According to r2SCAN, a beryllium–oxygen defect pair (Be_Si–O_i) in 4H-carborundum (4H polytype, charge -2, Cs symmetry, local vibrational mode: the highest of 5, mainly a stretch of C-O) has a Δω_harm (¹⁶O → ¹⁸O at the defect O) of -30.4 cm^-1 and a harmonic wavenumber shift on replacing ¹²C with ¹³C at a neighboring site 1.42 Å from the defect O atom of -19.6 cm^-1.